{"formula": "Zn8SeTe7", "sg": "No. 25", "xc": "LDA", "remark": "doubtful: it includes the strain energy of another functional's geometry", "E_f [eV per atom]": -0.40}
{"formula": "Pd5TlSb", "sg": "No. 123", "xc": "PET-OMAD-S (machine-learned potential)", "bulk modulus [GPa]": 147}
{"formula": "GeClF3", "sg": "No. 36", "case": "at 3 GPa", "xc": "LDA", "volume [Å³/atom]": 14.5}
{"formula": "TiTeSe2", "sg": "No. 6", "case": "+3.6% uniaxial strain along [100]", "xc": "r2SCAN+D3(BJ)", "remark": "doubtful", "energy difference ΔE with respect to the unstrained lattice [meV/atom]": 8.557}
{"formula": "Al4CO4", "sg": "Cmc21", "xc": "r²SCAN", "average electron effective mass [m₀]": 0.39}
{"formula": "Zr4FeNiBi2", "sg": "No. 6", "xc": "PBEsol", "calculated electronic band gap [eV]": 0.00}
{"formula": "Rh4AgCu", "sg": "No. 38", "xc": "HISS", "volume [Å³/atom]": 13.9}
{"formula": "Sr2Fe2CP2", "sg": "C2/m", "xc": "PBEsol", "volume [Å³/atom]": 16.9}
{"formula": "Hg3PI3", "sg": "No. 6", "case": "on the lattice of Hg3AsI3", "xc": "HSE12", "calculated min. direct gap [eV]": 1.582, "directional harmonic mean hole mass ⟨1/m_h*⟩⁻¹ [m₀]": 0.477}
{"formula": "Ge3SiC4", "sg": "No. 187", "xc": "GW (G0W0@r2SCAN)", "calculated electronic band gap [eV]": 2.16}
{"formula": "Ir4PdNi", "sg": "No. 38", "xc": "r²SCAN", "DOS near E_F (about ±0.2 eV) [states/eV per atom]": 1.393}
{"formula": "Fe5Ge7", "sg": "No. 107", "xc": "MS-PBEl", "calculated electronic band gap [eV]": 0.00}
{"formula": "In6P3NSb2", "sg": "No. 156", "xc": "PET-MAD-S 1.6 (machine-learned potential)", "lowest zone-centre optic mode frequency (negative when imaginary) [1/cm]": 25.68}
{"formula": "FeCo2PtN", "sg": "P4/mmm", "case": "+2% biaxial strain in the (001) plane, other dimensions held", "xc": "LDA", "net magnetization [μ_B/atom]": 1.15}
{"formula": "CdTi2Mo", "sg": "No. 123", "xc": "MS-B86bl", "volume [Å³/atom]": 17.3}
{"formula": "Pb4MnSe2Te3", "sg": "No. 107", "case": "-1.2% biaxial strain in the (001) plane", "xc": "PBEsol", "remark": "not the ground state", "net magnetization [μ_B/atom]": 0.50}
{"formula": "YIn2AlN4", "sg": "I4/mmm", "case": "on the lattice of ScIn2AlN4", "xc": "HSE06", "calculated electronic band gap [eV]": 1.89}
{"formula": "ScZn3AlO6", "sg": "No. 160", "case": "at 1.5 GPa", "xc": "PBEsol", "directional harmonic mean hole mass ⟨1/m_h*⟩⁻¹ [m₀]": 1.091}
{"formula": "Li5NBr2", "sg": "No. 71", "xc": "HSE06", "average electron effective mass [m₀]": 0.36}
{"formula": "Sn6SiC", "sg": "No. 156", "xc": "PET-MAD-S 1.6 (machine-learned potential)", "elastic tensor component C44 [GPa]": 19.79, "Poisson's ratio (Voigt–Reuss–Hill average)": 0.316, "empirically estimated Vickers hardness [GPa]": 3.207, "v_L (polycrystal) [km/s]": 3.777, "v_t (polycrystal) [km/s]": 1.961, "Debye characteristic temperature from elastic data [K]": 214.5}
{"formula": "BaCaMn4As4", "sg": "No. 6", "case": "+2% biaxial strain in the (001) plane", "xc": "r²SCAN", "DOS near E_F (about ±0.2 eV) [states/eV per atom]": 0.411, "largest local magnetic moment (spin contribution) [μB]": 3.856}
{"formula": "HgCdTeSe", "sg": "No. 123", "xc": "MS-B86bl", "remark": "doubtful: it includes the strain energy of another functional's geometry", "E_f [eV per atom]": -0.18}
{"formula": "BeGa2Te4", "sg": "No. 82", "xc": "HSE06", "lattice parameter a [Å]": 5.840, "lattice parameter c [Å]": 11.78, "calculated density [g/cm3]": 5.449, "average distance from each atom to its closest neighbor [Å]": 2.515, "distance from gallium to the closest atom in its first coordination shell [Å]": 2.635, "longest Ga–neighbour distance in the first coordination sphere [Å]": 2.644}
{"formula": "Pt2S3Te", "sg": "No. 156", "xc": "HSE06+D3(BJ)", "remark": "doubtful: it relaxed to a cell whose proportions differ from the given one's by over 8%", "calculated electronic band gap [eV]": 0.00}
{"formula": "Zn8S6TeSe", "sg": "No. 6", "xc": "r²SCAN", "calculated density [g/cm3]": 4.562, "average distance from each atom to its closest neighbor [Å]": 2.353, "lattice parameter a [Å]": 6.753, "lattice parameter b [Å]": 3.898, "lattice parameter c [Å]": 12.95, "lattice parameter β (conventional cell) [degrees]": 100.0}
{"formula": "HfFe2Al", "sg": "Fm-3m", "case": "-1% uniaxial strain along [110]", "xc": "SevenNet-0 (machine-learned potential)", "energy difference ΔE with respect to the unstrained lattice [meV/atom]": 0.777, "uniaxial normal stress (compression negative) [GPa]": -1.776}
{"formula": "MnAu8Cu2", "sg": "No. 12", "case": "-0.75% biaxial strain in the (100) plane", "xc": "PET-OMat-S (machine-learned potential)", "volume [Å³/atom]": 16.6}
{"formula": "Hg2Be2S3Te", "sg": "Cm", "xc": "PBEsol", "lowest photon energy hν with α ≥ 10 μm⁻¹ [eV]": 2.244, "reflectivity R(λ = 589 nm) [%]": 29.37, "index of refraction at 589 nm": 3.315, "Im(ñ) at 589 nm": 0.391, "index of refraction at 193 nm": 2.065, "Im(ñ) at 193 nm": 2.265}
{"formula": "V3Ru3Ga2", "sg": "R3m", "xc": "HSEsol", "DOS near E_F (about ±0.2 eV) [states/eV per atom]": 0.298}
{"formula": "ZrTa2SnSe8", "sg": "No. 10", "xc": "SCAN", "remark": "doubtful: it includes the strain energy of another functional's geometry", "E_f [eV per atom]": -0.86}
{"formula": "Zr5Al2Ge3", "sg": "R-3m", "xc": "MS1", "remark": "doubtful: it includes the strain energy of another functional's geometry", "E_f [eV per atom]": -0.50}
{"formula": "CoCrRhSe4", "sg": "No. 8", "case": "spins 120° spiral", "xc": "HSE06", "calculated electronic band gap [eV]": 0.00}